First-principles data

Crystal; Symmetry; Case; Functional; Remark; Result
GaMg5Pt4; C2/m, #12; -; SG4; -; DOS within ~0.4 eV of E_F 0.413 states/eV per atom
Ge10Si5C; P1, #1; neutral germanium vacancy (site 5 of 10), 32-atom supercell; GFN1-xTB (tight binding); -; DOS within ~0.4 eV of E_F 0.280 states/eV per atom
MoNb2Ti; Fm-3m, #225; -; HSE06 hybrid DFT; -; DOS within ~0.4 eV of E_F 1.202 states/eV per atom
AlInCu2Pt2Ti2; P-4m2, #115; -; GGA-PBEsol; -; DOS within ~0.4 eV of E_F 0.444 states/eV per atom
Ru6WTa; P4/mmm, #123; -; r²SCAN+rVV10; -; DOS within ~0.4 eV of E_F 0.978 states/eV per atom
Ca2Pt7CuP3; I-4m2; -; r²SCAN+SOC; -; DOS within ~0.4 eV of E_F 0.421 states/eV per atom
PtZr4Si; P4/mcc, #124; -; HSEsol; -; DOS within ~0.4 eV of E_F 0.723 states/eV per atom
Al5Pd6; C2/m, #12; -; GGA-PBEsol; -; DOS within ~0.4 eV of E_F 0.388 states/eV per atom
epsilon-Al8Fe5; -; chromium replacing iron (13-fold site), substituted fraction x = 1/10; GGA-PBEsol; -; "DOS within ~0.4 eV of E_F 0.558 states/eV per atom; spin polarisation of the electronic states near the Fermi level -24.75 %; max. atomic spin moment m_s 1.788 μB"
Fe5HfB2; Immm, #71; -; HSE06 hybrid DFT; -; "DOS within ~0.4 eV of E_F 0.267 states/eV per atom; spin polarisation of the electronic states near the Fermi level 1.35 %; max. atomic spin moment m_s 2.666 μB"
anti-ThCr2Si2-type BiLa2O2; -; cadmium replacing bismuth, substituted fraction x = 1/5; BEEF-vdW; -; DOS within ~0.4 eV of E_F 0.233 states/eV per atom
AlGa2Ti4Ge5; C2, #5; hafnium replacing titanium (12-fold site), substituted fraction x = 1/16; HSE12; -; DOS within ~0.4 eV of E_F 0.321 states/eV per atom
TlCoF6; R-3; -; vdW-DF2; -; "DOS within ~0.4 eV of E_F 0.511 states/eV per atom; spin polarisation of the electronic states near the Fermi level -54.21 %; max. atomic spin moment m_s 3.071 μB"
In2PtCa8; C2/m, #12; -; r2SCAN meta-GGA; -; DOS within ~0.4 eV of E_F 0.688 states/eV per atom
TiCu2Al; Fm-3m; -; SCAN; -; DOS within ~0.4 eV of E_F 0.388 states/eV per atom
Co8CrHf3; R3m, #160; neutral hafnium vacancy (next to 12 Co, 3 Cr and 1 Hf), 36-atom supercell; GGA-PBEsol; -; "DOS within ~0.4 eV of E_F 1.493 states/eV per atom; spin polarisation of the electronic states near the Fermi level 7.44 %; net spin magnetisation per cell 9.092 μB; max. atomic spin moment m_s 2.357 μB"
Al6Y; P4/nbm, #125; neutral yttrium on the aluminum site (5-fold site), 28-atom supercell; r2SCAN meta-GGA; -; DOS within ~0.4 eV of E_F 0.364 states/eV per atom
AmOBr; P4/nmm, #129; neutral americium vacancy, 24-atom supercell; LDA+U; doubtful; "DOS within ~0.4 eV of E_F 0.652 states/eV per atom; spin polarisation of the electronic states near the Fermi level 92.02 %"
Al2Ti8C3N3; P-3m1, #164; -; GGA-PBEsol; -; "DOS within ~0.4 eV of E_F 0.319 states/eV per atom; isotropic shear modulus μ (Hill approximation) 150.1 GPa; Young's modulus (Voigt–Reuss–Hill average) 358.4 GPa; C11 405.8 GPa; C12 90.52 GPa; C13 103.8 GPa"
WYC2; Pnma, #62; -; HSE12s+SOC; -; DOS within ~0.4 eV of E_F 0.260 states/eV per atom
rock-salt ScSe; -; -; rMS-RPBEl; -; DOS within ~0.4 eV of E_F 0.617 states/eV per atom
Ge3Sb2SeTe5; Cm, #8; neutral tellurium vacancy (site 5 of 5), 33-atom supercell; r²SCAN-L; -; DOS within ~0.4 eV of E_F 0.406 states/eV per atom
InPdZr6; Pm-3, #200; lead replacing indium, substituted fraction x = 1/4; GGA-PBEsol; -; DOS within ~0.4 eV of E_F 1.018 states/eV per atom
Cd4NaAs3; R-3m, #166; -; r2SCAN meta-GGA; -; DOS within ~0.4 eV of E_F 0.057 states/eV per atom
AuRuIr2Ca2; C2/m, #12; -; HSE06 hybrid DFT; -; DOS within ~0.4 eV of E_F 0.559 states/eV per atom
Au3In4; I-43d; -; HSE06 hybrid DFT; doubtful; DOS within ~0.4 eV of E_F 0.247 states/eV per atom
C14 NbCo2; P63/mmc; Ni substituting for Co (site 1 of 2), 1 in 24; GGA-PBEsol; -; "DOS within ~0.4 eV of E_F 1.474 states/eV per atom; spin polarisation of the electronic states near the Fermi level -4.97 %; net spin magnetisation per cell 6.494 μB; max. atomic spin moment m_s 0.627 μB"
In2Zn3Ba2; C2/m, #12; aluminum replacing zinc (4-fold site), substituted fraction x = 1/12; HISS; -; DOS within ~0.4 eV of E_F 0.569 states/eV per atom
W3TaSSe7; Pm, #6; neutral selenium vacancy (site 2 of 7), 24-atom supercell; r2SCAN meta-GGA; -; DOS within ~0.4 eV of E_F 0.194 states/eV per atom
AlZr3N; Cmcm, #63; hafnium replacing zirconium (14-fold site), 16.7% Hf-doped; OFR2; -; DOS within ~0.4 eV of E_F 0.574 states/eV per atom
Fe3AlSi2; P6/mmm; -; r2SCAN meta-GGA; -; "DOS within ~0.4 eV of E_F 0.435 states/eV per atom; spin polarisation of the electronic states near the Fermi level -34.70 %; max. atomic spin moment m_s 1.771 μB; orbital moment of the most magnetic element 0.047 μB"
Pd8NbTa3; Immm, #71; -; GGA-PBEsol; doubtful: it relaxed to a cell whose proportions differ from the given one's by over 8%; "DOS within ~0.4 eV of E_F 0.566 states/eV per atom; isotropic shear modulus μ (Hill approximation) 49.18 GPa; Young's modulus (Voigt–Reuss–Hill average) 137.7 GPa; Γ-point frequency of the computational cell's topmost phonon branch 217.9 cm^-1; mixing enthalpy with respect to I4/mmm TaPd2 and I4/mmm NbPd2 0.041 meV per atom; isotropic Poisson ratio (VRH) 0.400"